{"compound": "amorphous InGaZnO4 with 6.9 OH per nm²", "system": "band of the O-H stretch of OH bonded to Ga (one mode per cell) at the reacting site before the step O-H* + HfCl4 → O-HfCl3* + HCl, 1.2 nm² cell", "method": "r2SCAN+rVV10", "remark": "not checked against measurements; one small patch, and a learned potential made the glass", "infrared intensity per cell for polarization perpendicular to the surface [km/mol]": 7.9}
{"compound": "m-zirconia", "system": "nearest-neighbor Hf_Zr–Ge_Zr pair, charge +1, spin 1/2, about C1 symmetry, nucleus: O with 1 Ge at 1.92 Å, 1 Hf at 2.26 Å and 2 Zr at 2.28 to 2.79 Å, 2.46 Å from the atom with the most spin", "method": "r2SCAN on HSE06 geometries", "remark": "in a test radical the isotropic part was over 25% off the all-electron value", "¹⁷O A_iso [MHz]": -21.2, "uniaxial hyperfine constant b of the oxygen-17 nucleus (A∥ = a + 2b) [MHz]": -19.2}
{"compound": "hydroxylated α-Al2O3(0001), with 15.3 bridging OH per nm²", "system": "reaction O-AlMe2* + N2O → O-AlMe(OMe)* + N2 (oxidant's insertion; following O-H* + AlMe3 → O-AlMe2* + CH4; the grafted Al is bonded to one O and one OH of the surface), 1.37 nm² cell", "method": "transition-state theory on HSE06-D3(BJ)//r2SCAN+rVV10", "remark": "not checked against measurements", "log10 r (r in s⁻¹ per free site), from the gas phase at 1 Torr and 100 °C": -18.1, "log10 r (r in s⁻¹ per free site), from the gas phase at 1 Torr and 200 °C": -13.7, "log10 r (r in s⁻¹ per free site), from the gas phase at 1 Torr and 300 °C": -10.9, "log10 r (r in s⁻¹ per free site), from the gas phase at 1 Torr and 400 °C": -8.8, "log₁₀ of the first-order rate constant for reaction from the adsorbed state, in s⁻¹, at 100 °C": -12.9, "log₁₀ of the first-order rate constant for reaction from the adsorbed state, in s⁻¹, at 200 °C": -7.6}
{"compound": "gas-phase protolysis TiCpCl3 + N2H4 → Ti(NH2NH)CpCl2 + HCl", "method": "PW6B95-D3(BJ)//ωB97X-D3(BJ)", "remark": "the same calculation in ωB97M-V missed its lab check on transition metals' reaction enthalpies", "enthalpy change of the reaction at 298 K [kJ/mol]": 14.5}
{"compound": "C2H4 on hydroxylated wurtzite-phase ZnO(0001) carrying 5.6 μ-OH groups per nm²", "system": "molecular adsorption, coverage 0.92 nm⁻²", "method": "rev-vdW-DF2//r2SCAN+rVV10", "remark": "not checked against measurements; the slab has an unscreened polarization field; a bond of the surface opens", "adsorption energy (negative if bound) [eV]": -0.67}
{"compound": "OsSi", "space_group": "Pm-3m", "system": "free-standing 2.91 nm thick (110) film, 14 atomic layers, 300 K, current along [001]", "method": "r²SCAN", "remark": "not checked against measurements", "Sharvin conductance per width G_Sh/W at a Fermi-level offset of -0.2 eV [G₀/nm]": 20.5, "Sharvin conductance per width G_Sh/W at a Fermi-level offset of -0.1 eV [G₀/nm]": 19.7, "Sharvin conductance per width G_Sh/W at a Fermi-level offset of +0.1 eV [G₀/nm]": 19.1, "Sharvin conductance per width G_Sh/W at a Fermi-level offset of +0.2 eV [G₀/nm]": 19.0}
{"compound": "H-terminated Ge(111) (one H per surface Ge atom)", "system": "etch step (*Ge)SiH2(OH) + HF(g) → *GeH + SiH2F(OH)(g) (HF breaking the last Si-Ge back bond), A_cell = 1.25 nm²", "method": "transition-state theory on r2SCAN+rVV10", "remark": "this method missed its lab check on barriers", "log₁₀ of the barrier-crossing rate (s⁻¹ per free site) from the gas phase at 25 °C and 1 Torr": -14.4, "log₁₀ of the barrier-crossing rate (s⁻¹ per free site) from the gas phase at 250 °C and 1 Torr": -7.2, "log₁₀ of the barrier-crossing rate (s⁻¹ per free site) from the gas phase at 600 °C and 1 Torr": -3.3, "base-10 logarithm of the first-order rate constant in s⁻¹ for reaction of the adsorbed reactant at 25 °C": -11.2, "base-10 logarithm of the first-order rate constant in s⁻¹ for reaction of the adsorbed reactant at 250 °C": -1.3, "base-10 logarithm of the first-order rate constant in s⁻¹ for reaction of the adsorbed reactant at 600 °C": 4.0}
{"compound": "clean Si(001)-2×1, strained by +3.0% in its plane", "system": "neutral C atom on Si's site, A_cell = 2.51 nm²", "method": "r2SCAN+rVV10", "remark": "a bare dimer is flat rather than buckled in some state; its k-points omit Γ, so the gap may be too wide; on this stretched face a flat dimer may be lower", "highest occupied level of the slab (with C in the fourth atomic layer (between the dimer rows), relative to vacuum) [eV]": -5.10, "lowest unoccupied level of the slab (with C in the fourth atomic layer (between the dimer rows), relative to vacuum) [eV]": -4.85, "highest occupied level of the slab (with C in the fourth atomic layer (under a dimer row), relative to vacuum) [eV]": -5.17, "lowest unoccupied level of the slab (with C in the fourth atomic layer (under a dimer row), relative to vacuum) [eV]": -4.82}
{"compound": "Ta(110) with 0.8 Cl/nm² on the terrace", "system": "etch step *Ta + *Cl → TaCl(g) (the Ta is an adatom, and takes Cl from the terrace), 1.23 nm² slab cell", "method": "RPBE//r2SCAN+rVV10", "remark": "not checked against measurements; a higher saddle may lie on the way; the open-shell product is less sure", "overall barrier including desorption (largest rise from any state to a later one) [eV]": 5.95}
{"compound": "free-standing SnO monolayer with an O adatom", "method": "HSE06", "remark": "the adatom has sunk in, nearly as a split interstitial; such values missed their lab check", "(2+/0) defect level above the top of the valence band [eV]": 0.62, "(2+/0) defect level below the bottom of the conduction band [eV]": 3.37, "vacuum-aligned ε(+2/0) [eV]": -5.48}
{"compound": "reaction Ti(CH3)Cp2* → TiCp2* + CH3* on Si/Ti-terminated C54-TiSi2(131) (axes a < b < c)", "method": "optB88-vdW//rev-vdW-DF2", "remark": "this method puts whole depositions too far uphill; an adsorbate's ring lies on the surface, and has nearly left its metal", "energy of reaction with all species adsorbed separately [eV]": -0.64}
{"compound": "amorphous In-Ga-O with In:Ga = 1:1", "system": "O atom (of those within 4 Å) whose 1s level changes most at an O vacancy holding one H (charge +1)", "method": "HSE06 on r2SCAN geometries", "remark": "such values missed their lab check; a learned potential made the glass; some sites aren't minima in HSE06; some sites include a lasting rearrangement of the glass", "¹⁷O NMR quadrupolar coupling magnitude abs(C_Q), averaged over the 4 sites with 2 O–In and 2 O–Ga bonds each [MHz]": 2.71, "¹⁷O NMR quadrupolar coupling magnitude abs(C_Q), averaged over the 3 sites with 3 O–In and 1 O–Ga bonds each [MHz]": 2.69, "mean abs(C_Q) of ¹⁷O over 4 sites coordinated by 4 In [MHz]": 2.41, "¹⁷O NMR quadrupolar coupling magnitude abs(C_Q), averaged over the 3 sites with 1 O–In and 2 O–Ga bonds each [MHz]": 4.74}